First-principles data

With DFT (LDA), we obtain for Hf0.5Zr0.5O2 (Pca2₁) doped with Ti at 12.5% of the cation sublattice (ε_biax = -2%, (111) film, one Hf14Zr14Ti4O64 SQS, monodomain, axes: 1 long, 3 along P (P = 0 in fluorite)) (remark: not checked against measurements) a piezoelectric constant d33,f of a clamped film (along its normal) of -2.51 pm/V.
Calculations on wurtzite ZnS doped with 25% Ca on the cation sites (zero external stress, random alloy modelled by one Zn36Ca12S48 SQS, no domain walls) with DFT (LDA) (remark: not checked against measurements) yield a piezoelectric constant d33,f of a clamped film (along c) of 7.90 pm/V.
Calculations on wurtzite ZnO doped with 8.33% Be on the cation sites ((0001) film, biaxial strain ε = +3%, one Zn44Be4O48 quasirandom cell, no domain walls) with DFT (LDA) (remark: the same calculation in r2SCAN+rVV10 missed its lab check) yield a piezoelectric constant d33,f of a clamped film (along its normal) of 9.30 pm/V.
With DFT-PBEsol, we obtain for polar orthorhombic (Pca21) ZrO2 with Al on 12.5% of the cation sites and compensating vacancies on 3.12% of the O sites ((001) film at +2% biaxial strain, one quasi-random Zr28Al4O62 cell, single domain, axis 1 the long one and 3 along the polarization as counted from fluorite) (remark: not checked against measurements; the polar phase is strongly distorted; a more distorted form of the stress-free polar phase is lower) a piezoelectric constant d33,f of a clamped film (along its normal) of -9.78 pm/V.